Computed values

Formula	Symmetry	Case	Functional	Result
intermetallic V₆MnCo	Cmmm	Cmmm configuration	r2SCAN+rVV10	D(E) averaged from about 0.4 eV below to about 0.4 eV above EF 0.837 states/eV per atom; ΔE vs. P4/mmm order -0.336 meV per atom
palladium chromium oxide (PdCrO₄)	Cmmm	magnetic ordering: UUD	AM05	D(E) averaged from about 0.4 eV below to about 0.4 eV above EF 0.456 states/eV per atom; near-EF spin polarization 12.76 %; largest atomic spin magnetic moment 1.185 μ_B
CaAuGa	Pnma	+5.4% shear strain between [001] and [100]	PBEsol	D(E) averaged from about 0.4 eV below to about 0.4 eV above EF 0.479 states/eV per atom; strain energy 4.048 meV per atom; shear stress σs 1.141 GPa
RuBC	P2₁/m	-	mBEEF	D(E) averaged from about 0.4 eV below to about 0.4 eV above EF 0.396 states/eV per atom